1. Ba2DyNbO6 (space group Fm-3m): r²SCAN electrons per atom (filled shells, Ba 5p) 5.9, band centre from the valence band top (filled shells, Ba 5p) -10.82 eV, electrons per atom (filled shells, Dy 5d) 1.4, band centre from the valence band top (filled shells, Dy 5d) -2.39 eV, electrons per atom (filled shells, Nb 4d) 2.6, band centre from the valence band top (filled shells, Nb 4d) -3.21 eV
2. LaPdPtGa2 (space group P4/nmm): r²SCAN electrons per atom (filled shells, La 5d) 2.0, band centre from the Fermi level (filled shells, La 5d) -2.65 eV, electrons per atom (filled shells, La 4f) 0.2, band centre from the Fermi level (filled shells, La 4f) -1.96 eV, electrons per atom (filled shells, Pd 4d) 9.3, band centre from the Fermi level (filled shells, Pd 4d) -3.39 eV
3. Sc3PuS6 (space group P21/m): r²SCAN electrons per atom (filled shells, Sc 3d) 1.6, electrons per atom (filled shells, Pu 6d) 2.1, electrons per atom (filled shells, Pu 5f) 5.3, band centre from the valence band top (filled shells, Pu 5f) -0.84 eV, electrons per atom (filled shells, S 3p) 4.7, band centre from the valence band top (filled shells, S 3p) -2.99 eV
4. La2Pd4InAs3 (space group P-4m2): r²SCAN electrons per atom (filled shells, La 5d) 2.1, band centre from the Fermi level (filled shells, La 5d) -2.54 eV, electrons per atom (filled shells, La 4f) 0.2, band centre from the Fermi level (filled shells, La 4f) -1.95 eV, electrons per atom (filled shells, Pd 4d) 9.3, band centre from the Fermi level (filled shells, Pd 4d) -3.33 eV
5. Ni3PdN (space group Pm-3m): r²SCAN electrons per atom (filled shells, Ni 3d) 8.7, band centre from the Fermi level (filled shells, Ni 3d) -1.90 eV, electrons per atom (filled shells, Pd 4d) 9.4, band centre from the Fermi level (filled shells, Pd 4d) -2.68 eV, electrons per atom (filled shells, N 2p) 4.3, band centre from the Fermi level (filled shells, N 2p) -6.53 eV
6. Rb4K2Fe2O5 (space group C2/m): r²SCAN+U electrons per atom (filled shells, O 2p) 5.3, band centre from the valence band top (filled shells, O 2p) -1.89 eV
7. half-Heusler ErPtBi: r²SCAN electrons per atom (filled shells, Bi 6p) 3.5, band centre from the Fermi level (filled shells, Bi 6p) -3.58 eV
8. AgAuNb2Se4 (space group P-3m1): r²SCAN electrons per atom (filled shells, Ag 4d) 9.8, band centre from the Fermi level (filled shells, Ag 4d) -4.82 eV, electrons per atom (filled shells, Au 5d) 9.6, band centre from the Fermi level (filled shells, Au 5d) -3.90 eV, electrons per atom (filled shells, Nb 4d) 4.3, band centre from the Fermi level (filled shells, Nb 4d) -2.84 eV
9. CrNi5Sb (space group P4/mmm): r²SCAN electrons per atom (filled shells, Sb 5p) 3.6, band centre from the Fermi level (filled shells, Sb 5p) -4.41 eV
10. RbPaWO6 (space group Imma): r²SCAN electrons per atom (filled shells, Rb 4p) 6.0, band centre from the valence band top (filled shells, Rb 4p) -9.62 eV, electrons per atom (filled shells, Pa 6d) 1.6, band centre from the valence band top (filled shells, Pa 6d) -3.02 eV, electrons per atom (filled shells, Pa 5f) 1.5, band centre from the valence band top (filled shells, Pa 5f) -1.78 eV
11. ZrZn2Ge2 (space group Cmcm): r²SCAN electrons per atom (filled shells, Zr 4d) 3.3, band centre from the Fermi level (filled shells, Zr 4d) -2.90 eV, electrons per atom (filled shells, Zn 3d) 10, band centre from the Fermi level (filled shells, Zn 3d) -8.44 eV, electrons per atom (filled shells, Ge 4s) 1.4, band centre from the Fermi level (filled shells, Ge 4s) -9.16 eV
12. CoTa2S6 (space group C2/m): r²SCAN+rVV10 electrons per atom (filled shells, Co 3d) 7.7, band centre from the valence band top (filled shells, Co 3d) -1.87 eV, electrons per atom (filled shells, Ta 5d) 3.6, electrons per atom (filled shells, S 3p) 4.4, band centre from the valence band top (filled shells, S 3p) -3.26 eV
13. Ba4SrSb3O12 (space group Im-3m): r²SCAN electrons per atom (filled shells, Ba 5p) 5.9, band centre from the Fermi level (filled shells, Ba 5p) -14.14 eV, electrons per atom (filled shells, Sb 5s) 0.9, band centre from the Fermi level (filled shells, Sb 5s) -10.03 eV, electrons per atom (filled shells, Sb 5p) 1.1, band centre from the Fermi level (filled shells, Sb 5p) -7.37 eV
14. Ti2IrTe6 (space group C2/m): r²SCAN+rVV10 electrons per atom (filled shells, Ti 3d) 2.8, band centre from the Fermi level (filled shells, Ti 3d) -2.39 eV, electrons per atom (filled shells, Ir 5d) 8.1, band centre from the Fermi level (filled shells, Ir 5d) -3.20 eV, electrons per atom (filled shells, Te 5s) 1.9, band centre from the Fermi level (filled shells, Te 5s) -11.46 eV
15. V2Ni3Ir4 (space group C2/m): r²SCAN electrons per atom (filled shells, V 3d) 3.8, band centre from the Fermi level (filled shells, V 3d) -2.54 eV, electrons per atom (filled shells, Ni 3d) 8.8, band centre from the Fermi level (filled shells, Ni 3d) -2.11 eV, electrons per atom (filled shells, Ir 5d) 7.9, band centre from the Fermi level (filled shells, Ir 5d) -3.70 eV
16. Na3TlCl6 (space group C2): r²SCAN+rVV10 electrons per atom (filled shells, Tl 6s) 1.0, band centre from the valence band top (filled shells, Tl 6s) -5.24 eV, electrons per atom (filled shells, Tl 6p) 1.3, electrons per atom (filled shells, Cl 3p) 5.6, band centre from the valence band top (filled shells, Cl 3p) -0.93 eV
17. WRh3 (space group Pmmn): r²SCAN electrons per atom (filled shells, W 5d) 4.7, band centre from the Fermi level (filled shells, W 5d) -3.35 eV, electrons per atom (filled shells, Rh 4d) 8.2, band centre from the Fermi level (filled shells, Rh 4d) -3.30 eV
18. Rb2CuPu3O12 (space group P-1): r²SCAN+U electrons per atom (filled shells, Rb 4p) 6.0, band centre from the valence band top (filled shells, Rb 4p) -9.92 eV, electrons per atom (filled shells, Cu 3d) 9.1, band centre from the valence band top (filled shells, Cu 3d) -2.32 eV, electrons per atom (filled shells, Pu 6d) 1.6, band centre from the valence band top (filled shells, Pu 6d) -3.94 eV
19. LaNiCuSn2 (space group P4/nmm): r²SCAN electrons per atom (filled shells, La 5d) 2.2, band centre from the Fermi level (filled shells, La 5d) -2.31 eV, electrons per atom (filled shells, La 4f) 0.2, band centre from the Fermi level (filled shells, La 4f) -1.65 eV, electrons per atom (filled shells, Ni 3d) 8.9, band centre from the Fermi level (filled shells, Ni 3d) -1.64 eV
20. ThPb3 (space group Pm-3m): r²SCAN electrons per atom (filled shells, Pb 6p) 2.4, band centre from the Fermi level (filled shells, Pb 6p) -2.62 eV
21. TaV2Sb (space group P42/mmc): r²SCAN electrons per atom (filled shells, Sb 5p) 3.6, band centre from the Fermi level (filled shells, Sb 5p) -4.54 eV
22. BaAg2Se2 (space group I4/mmm): r²SCAN+rVV10 electrons per atom (filled shells, Ag 4d) 9.9, band centre from the valence band top (filled shells, Ag 4d) -3.66 eV, electrons per atom (filled shells, Ba 5p) 6.0, band centre from the valence band top (filled shells, Ba 5p) -13.17 eV, electrons per atom (filled shells, Se 4p) 5.2, band centre from the valence band top (filled shells, Se 4p) -2.40 eV
23. Y2Zn7Ga (space group P-4m2): r²SCAN electrons per atom (filled shells, Ga 4p) 3.3, band centre from the Fermi level (filled shells, Ga 4p) -3.00 eV
24. Re3S4Br (space group P21/c): r²SCAN electrons per atom (filled shells, Re 5d) 5.5, band centre from the valence band top (filled shells, Re 5d) -3.04 eV, electrons per atom (filled shells, S 3p) 4.4, band centre from the valence band top (filled shells, S 3p) -3.05 eV, electrons per atom (filled shells, Br 4p) 5.3, band centre from the valence band top (filled shells, Br 4p) -2.75 eV
25. SrPdBi (space group P63/mmc): r²SCAN+rVV10 electrons per atom (filled shells, Pd 4d) 9.5, band centre from the Fermi level (filled shells, Pd 4d) -2.48 eV, electrons per atom (filled shells, Bi 6s) 1.7, band centre from the Fermi level (filled shells, Bi 6s) -10.74 eV, electrons per atom (filled shells, Bi 6p) 4.1, band centre from the Fermi level (filled shells, Bi 6p) -2.09 eV
26. C16H13NO2 (space group P-1): r²SCAN+rVV10 electrons per atom (filled shells, C 2p) 2.8, band centre from the valence band top (filled shells, C 2p) -5.45 eV, electrons per atom (filled shells, H 1s) 0.7, band centre from the valence band top (filled shells, H 1s) -6.09 eV, electrons per atom (filled shells, O 2p) 4.3, band centre from the valence band top (filled shells, O 2p) -5.60 eV
27. Ba3Au2Sb2 (space group C2/m): r²SCAN+rVV10 electrons per atom (filled shells, Ba 5p) 6.0, band centre from the Fermi level (filled shells, Ba 5p) -13.99 eV, electrons per atom (filled shells, Au 5d) 9.8, band centre from the Fermi level (filled shells, Au 5d) -4.39 eV, electrons per atom (filled shells, Sb 5s) 1.8, band centre from the Fermi level (filled shells, Sb 5s) -9.15 eV
28. Zr4NbFe5 (space group P4/mmm): r²SCAN electrons per atom (filled shells, Zr 4d) 3.2, band centre from the Fermi level (filled shells, Zr 4d) -2.19 eV, electrons per atom (filled shells, Nb 4d) 4.3, band centre from the Fermi level (filled shells, Nb 4d) -2.53 eV, electrons per atom (filled shells, Fe 3d) 6.9, band centre from the Fermi level (filled shells, Fe 3d) -1.74 eV
29. Mg8PdIn2 (space group Immm): r²SCAN electrons per atom (filled shells, Pd 4d) 9.7, band centre from the Fermi level (filled shells, Pd 4d) -3.46 eV, electrons per atom (filled shells, In 5s) 1.7, band centre from the Fermi level (filled shells, In 5s) -5.86 eV, electrons per atom (filled shells, In 5p) 3.9, band centre from the Fermi level (filled shells, In 5p) -2.48 eV
30. Sn4Bi2P (space group R-3m): r²SCAN+rVV10 electrons per atom (filled shells, Sn 5s) 1.6, band centre from the Fermi level (filled shells, Sn 5s) -6.63 eV, electrons per atom (filled shells, Sn 5p) 2.2, band centre from the Fermi level (filled shells, Sn 5p) -3.36 eV, electrons per atom (filled shells, Bi 6s) 1.7, band centre from the Fermi level (filled shells, Bi 6s) -10.83 eV
31. Fr6Po2O (space group P-3m1): r²SCAN+rVV10 electrons per atom (filled shells, Po 6p) 5.3, band centre from the valence band top (filled shells, Po 6p) -0.54 eV, electrons per atom (filled shells, O 2p) 5.4, band centre from the valence band top (filled shells, O 2p) -0.30 eV
32. C14H13BrClN3O3 (space group P-1): r²SCAN+rVV10 electrons per atom (filled shells, C 2p) 2.6, band centre from the valence band top (filled shells, C 2p) -5.28 eV, electrons per atom (filled shells, H 1s) 0.6, band centre from the valence band top (filled shells, H 1s) -6.08 eV, electrons per atom (filled shells, O 2p) 4.6, band centre from the valence band top (filled shells, O 2p) -4.25 eV